First-principles data

Task: estimate the LDA result for a (100)-oriented La3SnSb2 surface [No. 71] (9.0 Å film).
Answer: near-Fermi-level density of states (DOS, window half-width ≈ 0.2 eV) 0.527 states/eV per atom

Q: What does r2SCAN give for a neutral Pt vacancy in Zr2PtNiGe4 [Pm] (32-atom cell) (remark: doubtful: the cell, or its vacuum, may be too small for this result)?
A: The near-Fermi-level density of states (DOS, window half-width ≈ 0.4 eV) is 0.525 states/eV per atom.

Task: estimate the LDA result for Cl substituting for Se (3-fold site) in Sr2GeSe4 [Ama2] (1 in 16).
Answer: net magnetic moment of the simulation cell (spin only) 0.999 Bohr magnetons and maximum local spin moment 0.225 Bohr magnetons

Task: estimate the PBEsol result for a (100)-oriented Mn2GaGe surface [No. 107] (8.1 Å film) (remark: doubtful).
Answer: magnetization M 0.38 μ_B/atom

Task: estimate the PBEsol result for a (010)-oriented Si5CGe4 surface [No. 8] (5.6 Å film).
Answer: E_surf 1.17 J m-2

Task: estimate the HSE06 result for Sn(Si) (next to 3 Pt and 6 Zr) in ZrPtSi [No. 157] (1 in 9) (remark: doubtful: it includes the strain energy of another functional's geometry).
Answer: substitution energy E_sub 1.67 eV

Q: What does SG4 give for a (010)-oriented Ti2ZnGe3 surface [No. 38] (5.5 Å film) (remark: doubtful: the cells may differ in a second way, such as a distortion that only some of them made, so their differences needn't come from the stated change)?
A: The near-Fermi-level density of states (DOS, window half-width ≈ 0.2 eV) is 1.068 states/eV per atom.

Task: estimate the r2SCAN+D3(BJ)-ATM result for V(F)⁰ (5-fold site) in rubidium hexafluorogermanate (Rb2GeF6) [No. 186] (36-atom cell, from the pure elements) (remark: doubtful: it includes the strain energy of another functional's geometry).
Answer: E_form 5.43 eV

Q: What does r2SCAN give for a (001)-oriented Ca3RhSn3 surface [No. 12] (14.2 Å film)?
A: The near-Fermi-level density of states (DOS, window half-width ≈ 0.2 eV) is 0.513 states/eV per atom.

Task: estimate the r2SCAN result for Ge(Si)⁰ (site 1 of 5) in Ge7Si5 [No. 6] (24-atom cell).
Answer: average nearest-neighbor outward relaxation at the defect site 0.034 angstrom and largest displacement of a host atom 0.040 angstrom

Task: estimate the PBEsol+D3(BJ) result for Ba2Sr3Au2O8 [No. 42].
Answer: theoretical electronic band gap 1.35 eV

Task: estimate the HSE06 result for Vac(O)⁰ (site 2 of 5) in Ca2VMnO7 [No. 8] (33-atom cell).
Answer: average nearest-neighbor outward relaxation at the defect site 0.694 angstrom and largest displacement of a host atom 0.856 angstrom

Task: estimate the SevenNet-l3i5 (machine-learned potential) result for FeAuSb4 [P2/m].
Answer: lowest optical phonon frequency at Γ (imaginary shown as negative) 49.63 1/cm

Q: What does PET-OMat-S (machine-learned potential) give for Zr2MgTi5Ru4 [No. 139] (middle pair)?
A: The pair interaction energy (negative = attractive) is -0.010 eV.

Task: estimate the MS1 result for a (100)-oriented NbW surface [No. 129] (11.3 Å film).
Answer: near-Fermi-level density of states (DOS, window half-width ≈ 0.2 eV) 0.792 states/eV per atom

Task: estimate the TASK result for NaLiMnI2Br2 [C2].
Answer: maximum local spin moment 4.572 Bohr magnetons

Q: What does PBEsol give for ZrMnGe [No. 62]?
A: The near-Fermi-level density of states (DOS, window half-width ≈ 0.4 eV) is 0.812 states/eV per atom, the spin polarization near E_F is 7.61 % and the maximum local spin moment is 1.861 Bohr magnetons.

Q: What does r2SCAN give for Ni substituting for Fe in Hf3Fe2Cu [P4/mmm] (1 in 8)?
A: The near-Fermi-level density of states (DOS, window half-width ≈ 0.4 eV) is 0.671 states/eV per atom and the spin polarization near E_F is 3.03 %.

Task: estimate the rev-vdW-DF2 result for a two-dimensional structure of Hf2SnS4Se2 [No. 8] (1 layer).
Answer: E_f -1.11 eV/atom

Task: estimate the mBEEF result for a (100)-oriented NbFeNiGa surface [No. 119] (7.7 Å film).
Answer: near-Fermi-level density of states (DOS, window half-width ≈ 0.2 eV) 0.908 states/eV per atom

Q: What does r2SCAN+rVV10 give for a two-dimensional structure of MnTeMoO6 [No. 18] (1 layer) (remark: not the ground state)?
A: The ionization potential (IP) is 6.37 eV.

Task: estimate the rev-vdW-DF2 result for a neutral V vacancy in VNbCSn [P-6m2] (32-atom cell).
Answer: near-Fermi-level density of states (DOS, window half-width ≈ 0.4 eV) 0.637 states/eV per atom

Q: What does SCAN give for Sc5SiSe4 [No. 87]?
A: The near-Fermi-level density of states (DOS, window half-width ≈ 0.4 eV) is 0.460 states/eV per atom.

Task: estimate the SG4 result for CdNbVO6 [Amm2].
Answer: Voigt–Reuss–Hill shear modulus 12.41 GPa, VRH-averaged elastic modulus E 34.84 GPa, highest zone-center phonon frequency of the computed cell 1080 1/cm, VRH Poisson's ratio 0.404, polycrystalline longitudinal sound velocity 4.691 km s⁻¹ and transverse sound velocity v_t of the polycrystalline aggregate 1.887 km s⁻¹